isolated Ir adatom on Os(0001)
functional: r²SCAN+rVV10
nearest Os neighbor distance in the transition-state geometry of the most favorable hop: 2.39 Å
vertical distance above the clean surface's outermost atom at the saddle of the minimum-barrier hop: 1.90 Å
Bader charge at the saddle point of the lowest-barrier hop: -0.29 e
adatom local spin magnetic moment, magnitude, by Hirshfeld analysis at the saddle of the minimum-barrier hop: 0.78 Bohr magnetons